Computed values

* short-circuited metal-ferroelectric-metal capacitor of P4mm BaTiO3(001) with SrO-terminated SrRuO3(001) as the metal, monodomain ferroelectric of 17 cation planes with TiO2 terminations, biaxially strained by -2%, cubic-perovskite-type SrRuO3 epitaxially strained to it, atomically sharp interfaces: PBEsol on r2SCAN+rVV10 geometries (remark: the same calculation in HSE06 missed its lab check; sensitive to spin; a band edge is near the Fermi level in r2SCAN+rVV10, so carriers may spill into the film) electron barrier height for polarization directed away from the interface 1.05 eV, Φn (P pointing toward the interface) -0.05 eV, hole injection barrier at the electrode from which the polarization points away 0.80 eV, hole barrier height for polarization directed toward the interface 1.90 eV
* shorted MIM capacitor with a wurtzite Al0.67Sc0.33N(0001) dielectric and Al(111) electrodes, 8 cation planes thick, ordered alloy with zigzag chains of the rarer cation, fcc Al strained to fit the film, abrupt single-domain model, with 1/3 O added for each outermost cation at its top interface, polarized away from the top interface: PBEsol on r2SCAN+rVV10 geometries (remark: the same calculation in HSE06 missed its lab check; an electrode reconstructed) electron barrier height for polarization directed away from the interface 1.54 eV, Φn (P pointing toward the interface) 0.73 eV, hole injection barrier at the electrode from which the polarization points away 1.03 eV, hole barrier height for polarization directed toward the interface 1.84 eV
* shorted MIM capacitor with a wurtzite Al0.67Sc0.33N(0001) dielectric and Pt(111) electrodes, single-domain ordered-alloy slab with 8 cation planes, minority cations forming zigzag chains, fcc platinum strained to fit the slab, atomically abrupt interfaces: RPBE on r2SCAN+rVV10 geometries (remark: the same calculation in HSE06 missed its lab check) electron barrier height for polarization directed away from the interface 1.66 eV, Φn (P pointing toward the interface) 1.98 eV, hole injection barrier at the electrode from which the polarization points away 1.34 eV, hole barrier height for polarization directed toward the interface 1.02 eV
* a shorted capacitor of polar (Pca21) Hf0.5Zr0.5O2 (001) between Ti-ended TiN(111) electrodes, 8 cation planes thick, ordered alloy, rock-salt TiN strained to fit the film, abrupt single-domain model, polarization counted from cubic fluorite, with 1 O added for each outermost cation at its top interface, polarized toward the top interface: LDA on r2SCAN+rVV10 geometries (remark: the same calculation in HSE06 missed its lab check; a band edge is near the Fermi level in r2SCAN+rVV10, so carriers may spill into the film) electron barrier height for polarization directed away from the interface 0.70 eV, Φn (P pointing toward the interface) 0.25 eV, hole injection barrier at the electrode from which the polarization points away 3.30 eV, hole barrier height for polarization directed toward the interface 3.74 eV
* a shorted capacitor of tetragonal (P4mm) PbTiO3 (001) between Pt(001) electrodes, 17 cation planes thick, ending in TiO2, at -1% biaxial strain, fcc Pt strained to fit the film, abrupt single-domain model: PBEsol with a finer k-mesh on r2SCAN+rVV10 geometries (remark: the same calculation in HSE06 missed its lab check) electron barrier height for polarization directed away from the interface 0.81 eV, Φn (P pointing toward the interface) 0.74 eV, hole injection barrier at the electrode from which the polarization points away 0.90 eV, hole barrier height for polarization directed toward the interface 0.97 eV
* a shorted capacitor of polar (Pca21) HfO2 (001) between Nb-ended NbN(111) electrodes, 8 cation planes thick, rock-salt NbN strained to fit the film, abrupt single-domain model, polarization counted from cubic fluorite: PBEsol with a finer k-mesh on r2SCAN+rVV10 geometries (remark: the same calculation in HSE06 missed its lab check) electron barrier height for polarization directed away from the interface 1.18 eV, Φn (P pointing toward the interface) 1.79 eV, hole injection barrier at the electrode from which the polarization points away 3.25 eV, hole barrier height for polarization directed toward the interface 2.64 eV
* a shorted capacitor of tetragonal (P4mm) BaTiO3 (001) between Co-ended CoAl(001) electrodes, 16 cation planes thick, ending in TiO2 below and BaO above, CsCl-type CoAl strained to fit the film, abrupt single-domain model, polarized toward the top interface: HSE06 band edges on the r2SCAN+rVV10 line-up (remark: this method missed its lab check; carriers spilled into the film in r2SCAN+rVV10, so barriers and fields reflect a pinned band edge, not the interface) electron barrier height for polarization directed away from the interface 0.87 eV, Φn (P pointing toward the interface) 0.18 eV, hole injection barrier at the electrode from which the polarization points away 2.45 eV, hole barrier height for polarization directed toward the interface 3.13 eV
* shorted capacitor of polar (Pca21) Hf0.5Zr0.5O2 (001) on W(110) and under Mo(110), 8 cation planes thick, ordered alloy, bcc W and bcc Mo strained to fit the film, abrupt single-domain model, polarization counted from cubic fluorite, polarized away from the top interface: HSE06 band edges on the r2SCAN+rVV10 line-up (remark: this method missed its lab check; sensitive to the k-mesh) electron barrier height for polarization directed away from the interface 2.10 eV, Φn (P pointing toward the interface) 2.31 eV, hole injection barrier at the electrode from which the polarization points away 3.67 eV, hole barrier height for polarization directed toward the interface 3.46 eV
* a shorted capacitor of tetragonal (P4mm) BaTiO3 (001) between Ni-ended NiAl(001) electrodes, 17 cation planes thick, ending in BaO, CsCl-type NiAl strained to fit the film, abrupt single-domain model: LDA on r2SCAN+rVV10 geometries (remark: the same calculation in HSE06 missed its lab check; a band edge may be pinned at the Fermi level) electron barrier height for polarization directed away from the interface 0.49 eV, Φn (P pointing toward the interface) 0.26 eV, hole injection barrier at the electrode from which the polarization points away 1.28 eV, hole barrier height for polarization directed toward the interface 1.51 eV
* a shorted capacitor of tetragonal (P4mm) BaTiO3 (001) between Pt(001) electrodes, 17 cation planes thick, ending in TiO2, at -2% biaxial strain, fcc Pt strained to fit the film, abrupt single-domain model: PBEsol on r2SCAN+rVV10 geometries (remark: the same calculation in HSE06 missed its lab check; sensitive to the k-mesh; carriers spilled into the film in r2SCAN+rVV10, so barriers and fields reflect a pinned band edge, not the interface) electron barrier height for polarization directed away from the interface 0.39 eV, Φn (P pointing toward the interface) -0.27 eV, hole injection barrier at the electrode from which the polarization points away 1.46 eV, hole barrier height for polarization directed toward the interface 2.13 eV
* a shorted capacitor of wurtzite Al0.67Sc0.33N (0001) on Ti-ended TiN(111) and under Ru(0001), 8 cation planes thick, ordered alloy with zigzag chains of the rarer cation, rock-salt TiN and hcp Ru strained to fit the film, abrupt single-domain model, polarized toward the top interface: RPBE on r2SCAN+rVV10 geometries (remark: the same calculation in HSE06 missed its lab check; the bottom electrode is strained by up to 5.6%) electron barrier height for polarization directed away from the interface 0.60 eV, Φn (P pointing toward the interface) 1.47 eV, hole injection barrier at the electrode from which the polarization points away 2.42 eV, hole barrier height for polarization directed toward the interface 1.55 eV
* a shorted capacitor of wurtzite AlN (0001) between Ti-ended TiN(111) electrodes, 10 cation planes thick, rock-salt TiN strained to fit the film, abrupt single-domain model: LDA on r2SCAN+rVV10 geometries (remark: the same calculation in HSE06 missed its lab check; sensitive to spin) electron barrier height for polarization directed away from the interface 1.92 eV, Φn (P pointing toward the interface) 2.21 eV, hole injection barrier at the electrode from which the polarization points away 2.41 eV, hole barrier height for polarization directed toward the interface 2.12 eV
* Fe(001)/P4mm-BaTiO3(001)/Fe(001) junction in short circuit, 17 cation layers, TiO2-terminated, bcc Fe strained to match the film, abrupt interfaces, single domain: PBEsol with a finer k-mesh on r2SCAN+rVV10 geometries (remark: the same calculation in HSE06 missed its lab check; carriers spilled into the film in r2SCAN+rVV10, so barriers and fields reflect a pinned band edge, not the interface) electron barrier height for polarization directed away from the interface 0.09 eV, Φn (P pointing toward the interface) -0.14 eV, hole injection barrier at the electrode from which the polarization points away 1.73 eV, hole barrier height for polarization directed toward the interface 1.96 eV
* MFM capacitor at V = 0 (film: Pca21 Hf0.5Zr0.5O2 (001), both electrodes: TaN (111) with Ta termination), 8 cation layers, ordered alloy, rock-salt TaN strained to match the film, abrupt interfaces, single domain, polarization referenced to cubic fluorite: PBEsol on r2SCAN+rVV10 geometries (remark: the same calculation in HSE06 missed its lab check; an electrode reconstructed) electron barrier height for polarization directed away from the interface 0.89 eV, Φn (P pointing toward the interface) 1.46 eV, hole injection barrier at the electrode from which the polarization points away 3.17 eV, hole barrier height for polarization directed toward the interface 2.60 eV
* (001)-oriented ferroelectric KNbO3 film (P4mm) sandwiched between short-circuited TiN(001) electrodes, 17 cation planes thick, ending in NbO2, rock-salt TiN strained to fit the film, abrupt single-domain model: PBEsol with a finer k-mesh on r2SCAN+rVV10 geometries (remark: the same calculation in HSE06 missed its lab check; the electrode is strained by up to 6.0%; sensitive to the k-mesh; carriers spilled into the film in r2SCAN+rVV10, so barriers and fields reflect a pinned band edge, not the interface) electron barrier height for polarization directed away from the interface -0.26 eV, Φn (P pointing toward the interface) -0.33 eV, hole injection barrier at the electrode from which the polarization points away 1.80 eV, hole barrier height for polarization directed toward the interface 1.88 eV
* short-circuited metal-ferroelectric-metal capacitor of P4mm PbTiO3(001) with SrO-terminated SrRuO3(001) as the metal, 17 cation planes thick, ending in TiO2, cubic perovskite SrRuO3 strained to fit the film, abrupt single-domain model, with Zr in place of all the outermost cations at its top interface, polarized away from the top interface: spin-polarized r2SCAN+rVV10 on geometries relaxed without spin (remark: the same calculation in HSE06 missed its lab check; sensitive to spin; carriers spilled into the film in r2SCAN+rVV10, so barriers and fields reflect a pinned band edge, not the interface) electron barrier height for polarization directed away from the interface 0.79 eV, Φn (P pointing toward the interface) -0.32 eV, hole injection barrier at the electrode from which the polarization points away 1.18 eV, hole barrier height for polarization directed toward the interface 2.29 eV
* shorted FeCAP made of (001)-oriented Pca21 Hf0.5Zr0.5O2 and Mo(110) electrodes, 8 cation monolayers, ordered alloy, bcc Mo epitaxially strained to the film, abrupt interfaces, single domain, cubic fluorite reference for P, modified top interface (outermost cations all Y, 1/2 O vacancies per outermost cation), P directed from the film into the top electrode: LDA on r2SCAN+rVV10 geometries (remark: the same calculation in HSE06 missed its lab check) electron barrier height for polarization directed away from the interface 1.21 eV, Φn (P pointing toward the interface) 0.64 eV, hole injection barrier at the electrode from which the polarization points away 2.75 eV, hole barrier height for polarization directed toward the interface 3.32 eV
* shorted capacitor of wurtzite Al0.67Sc0.33N (0001) on Ti-ended TiN(111) and under Al(111), 8 cation planes thick, ordered alloy with zigzag chains of the rarer cation, rock-salt TiN and fcc Al strained to fit the film, abrupt single-domain model, polarized away from the top interface: PBEsol with a finer k-mesh on r2SCAN+rVV10 geometries (remark: the same calculation in HSE06 missed its lab check; the bottom electrode is strained by up to 5.6%; an electrode reconstructed) electron barrier height for polarization directed away from the interface 0.88 eV, Φn (P pointing toward the interface) 1.54 eV, hole injection barrier at the electrode from which the polarization points away 2.09 eV, hole barrier height for polarization directed toward the interface 1.43 eV
* shorted FeCAP made of (111)-oriented Pca21 Hf0.5Zr0.5O2 and Ru(0001) electrodes, 6 cation planes thick, ordered alloy, hcp Ru strained to fit the film, abrupt single-domain model, polarization counted from cubic fluorite, with 1/4 O removed for each outermost cation at its top interface, polarized away from the top interface: RPBE on r2SCAN+rVV10 geometries (remark: the same calculation in HSE06 missed its lab check) electron barrier height for polarization directed away from the interface 1.48 eV, Φn (P pointing toward the interface) 1.82 eV, hole injection barrier at the electrode from which the polarization points away 2.65 eV, hole barrier height for polarization directed toward the interface 2.31 eV
* Pca2_1 Hf0.5Zr0.5O2(001) ferroelectric capacitor with W(001) electrodes under short-circuit boundary conditions, single-domain cation-ordered film of 8 cation layers, sharp interfaces, bcc W electrodes strained to the film lattice, P relative to cubic fluorite: spin-polarized r2SCAN+rVV10 on geometries relaxed without spin (remark: the same calculation in HSE06 missed its lab check; the electrode is strained by up to 5.2%) electron barrier height for polarization directed away from the interface 1.41 eV, Φn (P pointing toward the interface) 1.62 eV, hole injection barrier at the electrode from which the polarization points away 3.19 eV, hole barrier height for polarization directed toward the interface 2.98 eV
* shorted FeCAP made of (001)-oriented Pca21 ZrO2 and Ir(111) electrodes, film: 8 cation layers, single domain, electrodes: FCC Ir strained to film, interfaces: abrupt, polarization reference: cubic fluorite: PBEsol with a finer k-mesh on r2SCAN+rVV10 geometries (remark: the same calculation in HSE06 missed its lab check; the electrode is strained by up to 6.2%) electron barrier height for polarization directed away from the interface 2.26 eV, Φn (P pointing toward the interface) 1.99 eV, hole injection barrier at the electrode from which the polarization points away 1.60 eV, hole barrier height for polarization directed toward the interface 1.87 eV
* wurtzite-type Al0.67Sc0.33N(0001) capacitor with Ti-terminated TiN(111) electrodes at zero bias, 8 cation planes thick, ordered alloy with zigzag chains of the rarer cation, rock-salt TiN strained to fit the film, abrupt single-domain model, with 1/3 N removed for each outermost cation at its top interface, polarized away from the top interface: r2SCAN+rVV10 (remark: the same calculation in HSE06 missed its lab check; the electrode is strained by up to 5.6%) electron barrier height for polarization directed away from the interface 0.43 eV, Φn (P pointing toward the interface) 1.81 eV, hole injection barrier at the electrode from which the polarization points away 2.96 eV, hole barrier height for polarization directed toward the interface 1.58 eV
* Pca2_1 Hf0.5Zr0.5O2(001) ferroelectric capacitor with Cu(001) electrodes under short-circuit boundary conditions, 8 cation planes in the ordered alloy film, lattice mismatch taken up by straining the fcc copper, sharp-interface monodomain model, polarization relative to the cubic fluorite parent: PBEsol on r2SCAN+rVV10 geometries (remark: the same calculation in HSE06 missed its lab check) electron barrier height for polarization directed away from the interface 1.64 eV, Φn (P pointing toward the interface) 1.68 eV, hole injection barrier at the electrode from which the polarization points away 2.39 eV, hole barrier height for polarization directed toward the interface 2.35 eV
* shorted FeCAP made of (001)-oriented Pca21 Hf0.5Zr0.5O2 and Nb(110) electrodes, single-domain cation-ordered film of 8 cation layers, sharp interfaces, bcc Nb electrodes strained to the film lattice, P relative to cubic fluorite: r2SCAN+rVV10 (remark: the same calculation in HSE06 missed its lab check) electron barrier height for polarization directed away from the interface 1.13 eV, Φn (P pointing toward the interface) 0.90 eV, hole injection barrier at the electrode from which the polarization points away 3.50 eV, hole barrier height for polarization directed toward the interface 3.73 eV
* MFM capacitor at V = 0 (film: Pca21 Hf0.5Zr0.5O2 (001), both electrodes: NbN (111) with Nb termination), 8 cation layers, ordered alloy, rock-salt NbN strained to match the film, abrupt interfaces, single domain, polarization referenced to cubic fluorite: HSE06 band edges on the r2SCAN+rVV10 line-up (remark: this method missed its lab check; an electrode reconstructed) electron barrier height for polarization directed away from the interface 1.39 eV, Φn (P pointing toward the interface) 0.74 eV, hole injection barrier at the electrode from which the polarization points away 4.36 eV, hole barrier height for polarization directed toward the interface 5.01 eV
* wurtzite-type Al0.75Y0.25N(0001) capacitor with Si-terminated NiSi2(111) electrodes at zero bias, 8 cation planes thick, ordered alloy with zigzag chains of the rarer cation, fluorite-type NiSi2 strained to fit the film, abrupt single-domain model: r2SCAN+rVV10 (remark: the same calculation in HSE06 missed its lab check) electron barrier height for polarization directed away from the interface 1.56 eV, Φn (P pointing toward the interface) 1.20 eV, hole injection barrier at the electrode from which the polarization points away 1.71 eV, hole barrier height for polarization directed toward the interface 2.07 eV
* shorted MIM capacitor with a wurtzite ZnO(0001) dielectric and Au(111) electrodes, 8 cation layers thick, fcc Au strained to match the film, abrupt interfaces, single domain: RPBE on r2SCAN+rVV10 geometries (remark: the same calculation in HSE06 missed its lab check; an electrode reconstructed; carriers spilled into the film in r2SCAN+rVV10, so barriers and fields reflect a pinned band edge, not the interface) electron barrier height for polarization directed away from the interface 0.36 eV, Φn (P pointing toward the interface) -0.13 eV, hole injection barrier at the electrode from which the polarization points away 0.56 eV, hole barrier height for polarization directed toward the interface 1.05 eV
* shorted MIM capacitor with a wurtzite Zn0.67Mg0.33O(0001) dielectric and Ir(111) electrodes, single-domain ordered-alloy slab with 8 cation planes, minority cations forming zigzag chains, fcc iridium strained to fit the slab, atomically abrupt interfaces: RPBE on r2SCAN+rVV10 geometries (remark: the same calculation in HSE06 missed its lab check; a band edge is near the Fermi level in r2SCAN+rVV10, so carriers may spill into the film) electron barrier height for polarization directed away from the interface -0.08 eV, Φn (P pointing toward the interface) 0.81 eV, hole injection barrier at the electrode from which the polarization points away 1.90 eV, hole barrier height for polarization directed toward the interface 1.02 eV
* a shorted capacitor of tetragonal (P4mm) BaTiO3 (001) between Ru-ended RuAl(001) electrodes, 16 cation planes thick, ending in TiO2 below and BaO above, CsCl-type RuAl strained to fit the film, abrupt single-domain model, polarized away from the top interface: r2SCAN+rVV10 (remark: the same calculation in HSE06 missed its lab check; the electrode is strained by up to 5.9%; carriers spilled into the film in r2SCAN+rVV10, so barriers and fields reflect a pinned band edge, not the interface) electron barrier height for polarization directed away from the interface -0.11 eV, Φn (P pointing toward the interface) -0.04 eV, hole injection barrier at the electrode from which the polarization points away 2.34 eV, hole barrier height for polarization directed toward the interface 2.27 eV
* shorted MIM capacitor with W(110) electrodes and a tetragonal (P42/nmc) HfO2(100) dielectric, 8 cation planes thick, clamped to the polar phase's lattice, pseudocubic indices, fourfold axis in the plane along the polar phase's long axis, bcc W strained to fit the film, abrupt single-domain model: r2SCAN+rVV10 (remark: the same calculation in HSE06 missed its lab check) ΦBn averaged over both interfaces 1.42 eV, hole barrier height averaged over both interfaces 3.73 eV
* shorted FeCAP made of (001)-oriented Pca21 ZrO2 and W(110) electrodes, body-centred cubic W strained onto a film of 6 cation planes, atomically abrupt contacts, single-domain state, zero of polarisation at cubic fluorite: HSE06 band edges on the r2SCAN+rVV10 line-up (remark: this method missed its lab check; the film is so thin that its interfaces distort its middle) electron barrier height for polarization directed away from the interface 1.99 eV, Φn (P pointing toward the interface) 2.15 eV, hole injection barrier at the electrode from which the polarization points away 3.60 eV, hole barrier height for polarization directed toward the interface 3.44 eV
* wurtzite GaN(0001) sandwiched between short-circuited Zr(0001) electrodes, 8 cation planes thick, hcp Zr strained to fit the film, single domain: PBEsol with a finer k-mesh on r2SCAN+rVV10 geometries (remark: the same calculation in HSE06 missed its lab check; an electrode reconstructed; an interface reacted; in GaN, electron barriers came out too high and hole barriers too low) electron barrier height for polarization directed away from the interface 0.34 eV, Φn (P pointing toward the interface) 1.48 eV, hole injection barrier at the electrode from which the polarization points away 1.54 eV, hole barrier height for polarization directed toward the interface 0.40 eV